Simulation summary

* RbLuO2 (rubidium lutetium oxide) (R-3m): DFT-r2SCAN upper limit of the phonon spectrum 519 1/cm, zone-center wavenumber νLO of the highest longitudinal mode 501 1/cm, first moment of the normalized phonon density of states 245 1/cm, Debye temperature from the mean lattice vibrational frequency 469 K, width of the largest phonon bandgap 39 1/cm, zero-point vibrational energy (ZPVE) 45.5 meV per atom
* MnPtAsO6 (C2/c), calculated at 600 K: r2SCAN+U v_median of heat carriers along the axis of largest κ 2.8 km s⁻¹, median τph (heat carriers, highest-κ direction) 5.5 ps
* Mg3ZnSe4 (magnesium zinc selenide) (P-43m): DFT-r2SCAN temperature coefficient of the conduction band edge at 300 K (fixed lattice) -0.28 meV/K, fixed-lattice zero-point renormalisation of the conduction band edge -46 meV, conduction band edge shift at 300 K (fixed lattice) -108 meV
* Cu2CdSnTe3S (Cm), calculated at 300 K: r2SCAN+rVV10 lattice thermal conductivity κL 4.0 W m-1 K-1, isotopically pure lattice thermal conductivity 4.0 W m-1 K-1, κ_lat (grain size 100 nm) 2.0 W m-1 K-1, lattice thermal diffusivity (D_lat) 2.7 mm²/s, volumetric heat capacity at constant volume 1.45 MJ/(m³ K), anharmonic linewidth/frequency (heat-capacity-weighted, %) 2.1
* Ba(BrO3)2·H2O (C2/c): DFT-r2SCAN upper limit of the phonon spectrum 3670 1/cm, zone-center wavenumber νLO of the highest longitudinal mode 3670 1/cm, first moment of the normalized phonon density of states 553 1/cm, Debye temperature from the mean lattice vibrational frequency 1060 K, width of the largest phonon bandgap 1970 1/cm, zero-point vibrational energy (ZPVE) 102.8 meV per atom
* ScAlN2 (scandium aluminum nitride) (Pmc21): DFT-r2SCAN directionally averaged linear thermal expansion coefficient αL at 1300 K 6.1 10⁻⁶/K
* YbMoO4Cl (P-1): DFT-r2SCAN rate of change of the top mode's frequency with pressure 6.0 cm-1/GPa, mode Grüneisen parameter of the highest-frequency phonon 0.40, minimum Grüneisen coefficient of vibrational modes with wavenumbers of at least 50 cm-1 -1.9, bulk modulus B 63 GPa
* CaGeN2 (I-42d): DFT-r2SCAN (remark: without LO-TO splitting) highest-frequency Γ mode without LO–TO splitting 785 1/cm